According to r2SCAN+rVV10, rutile-structured TiO2 with Ti-site co-substitution of 1 Pb and 2 Ta per 16-f.u. supercell (stress-free P1 structure, lowest-energy arrangement identified) (remark: not checked against measurements; the rutile cell can't hold a distortion that may lower it) has a mean bond length of Ti of 1.955 Å, a shortest bond of Ti of 1.836 Å, an effective coordination number of Ti of 5.7, a largest displacement of Ti from its ideal site of 0.22 Å, a mean bond length of Ta of 1.982 Å and a shortest bond of Ta of 1.925 Å.